Simulation summary

## bare Cu(111), reaction Mn(iPr-amd)2 → C16H33MnN4* + H* (by C-H scission; Mn(iPr-amd)2 = bis(N,N'-diisopropylacetamidinato)manganese), 1.48 nm² cell, gas at 10 Pa
transition-state theory on rev-vdW-DF2//r2SCAN+rVV10 results
remark: this method missed its lab check on sticking probabilities; crowded by its periodic images; with estimated vibrations
log10 of the reverse rate constant in s⁻¹ (250 °C): 7.3
log10 of the reaction probability per collision (250 °C): -0.7

## OH-terminated amorphous HfO2 (6.7 OH nm⁻²), reaction O-H* + Hf(NMe2)4 → O-Hf(NMe2)3* + HNMe2 (Hf(NMe2)4 = tetrakis(dimethylamido)hafnium) at a full inhibitor layer of isopropanol (bound by iPrOH + OH* → C3H7O* + H2O; 5.0 per nm²), cell footprint 1.19 nm²
HSE06-D3(BJ)//r2SCAN+rVV10 results
remark: not checked against measurements; from a constrained structure, not a true saddle; one patch of a glass that a learned potential made
transition-state energy (relative to the separated reactants): 3.59 eV
activation barrier (from the adsorbed state): 4.36 eV
shift of the transition-state energy by the inhibitor (inhibited less uninhibited surface, each at its best site): 5.64 eV

## bare Ru(0001), reaction Hf(NMe2)4 → Hf(NMe2)3* + NMe2* (Hf(NMe2)4 = tetrakis(dimethylamido)hafnium) at a full inhibitor layer of pentanenitrile (bound by BuCN → C5H8N* + ½ H2; 2.5 per nm²), 1.57 nm² cell
rev-vdW-DF2//r2SCAN+rVV10 results
remark: not checked against measurements; the inhibitors move aside, over an unknown barrier
reaction energy (from the separated reactants to the adsorbed products): 0.58 eV

## hydroxylated monoclinic ZrO2(-111), with 4.5 bridging OH per nm², carrying the product of Ru(dmbd)(CO)3 → Ru(dmbd)(CO)2* + CO, reaction Ru(dmbd)(CO)2* + H2 → Ru(dmbd)(CO)2(H2) (which leaves the surface), 1.33 nm² cell
r2SCAN+rVV10 results
remark: not checked against measurements
activation barrier (from the adsorbed state): 0.81 eV
transition-state energy (relative to the separated reactants): 0.61 eV
reaction energy (from the separated reactants to the adsorbed products): 0.14 eV
reaction energy (from the separated reactants to the separated products): 0.83 eV
desorption energy of the gaseous product: 0.69 eV

## bare W(110) surface, bis(acetylacetonato)dioxomolybdenum adsorbed, cell footprint 1.48 nm²
r2SCAN+rVV10 results
remark: a bond of the adsorbed molecule is much longer than in the gas
shortest distance from the molecule's Mo to the surface's W: 2.82 Å

## bare cubic TaN(100), distorted, reaction C4H12NSi* → CH3* + C3H9NSi* at a full inhibitor layer of bis(dimethylamino)dimethylsilane (bound by SiMe2(NMe2)2 → SiC4H12N* + C2H6N*; 1.3 per nm²), 1.54 nm² cell
RPBE//r2SCAN+rVV10 results
remark: r2SCAN+rVV10 missed its lab check on layers' densities and losses; a structure isn't fully relaxed; its electronic state is in doubt; the ideal slab's distortion is peculiar to this cell
activation barrier: 1.67 eV

## a-Ta2O5 (4.7 OH/nm²) after the reaction O-H* + Mo(NtBu)2(NMe2)2 → O-Mo(NtBu)2(NMe2)* + HNMe2, reaction Mo(NtBu)2(NMe2)* + H2 → MoH(NtBu)2* + HNMe2, 1.27 nm² slab cell, gas phase at 10 Pa
transition-state theory on r2SCAN+rVV10 results
remark: not checked against measurements; one patch of a glass that a learned potential made; the reference surface relaxed to a lower form; the slab has a lower form
Arrhenius activation energy of the reaction from the adsorbed state (250 °C): 1.09 eV
log10 of the prefactor of the reaction from the adsorbed state in s⁻¹ (250 °C): 10.1
log10 of the rate constant of the reaction from the adsorbed state in s⁻¹ (250 °C): -0.4
log10 of the reverse rate constant in s⁻¹ (250 °C): 0.7
Arrhenius activation energy of desorption of the gaseous product (250 °C): 1.17 eV
log10 of the prefactor of desorption of the gaseous product in s⁻¹ (250 °C): 17.5

## Si3N4 (amorphous, 4.3 F and 4.3 NH per nm² of surface), reaction N-H* + Hf(OtBu)4 → N-Hf(OtBu)3* + tBuOH (Hf(OtBu)4 = tetrakis(tert-butoxo)hafnium), 1.16 nm² slab cell, gas phase at 10 Pa
transition-state theory on optB88-vdW//r2SCAN+rVV10 results
remark: r2SCAN+rVV10 missed its lab check on sticking probabilities; crowded by its periodic images; its edge-sharing tetrahedra may be unusually reactive; one patch of a glass that a learned potential made; the slab has a lower form
log10 of the net rate per site in s⁻¹, ignoring competing reactions (150 °C): 3.6
log10 of the net rate per site in s⁻¹, ignoring competing reactions (250 °C): 3.0
log10 of the net rate per site in s⁻¹, ignoring competing reactions (350 °C): 1.7
log10 of the net rate per site in s⁻¹, ignoring competing reactions (450 °C): 0.8